Compound & Case & Method & Remark & Harmonic normal-mode frequency [cm⁻¹] \\
\hline
α-cristobalite SiO2(101) with 4.9 single silanols per nm² & band of the O-H stretch of hydrogen-bonded OH bonded to Si (one mode per cell) at the reacting site before the step O-MoOCl3* + H → O-MoOCl2* + HCl (earlier: MoOCl4 binds at O-H and loses Cl as HCl), 1.6 nm² cell & DFT-PBEsol & such values missed their lab check in r2SCAN+rVV10 & 3430 \\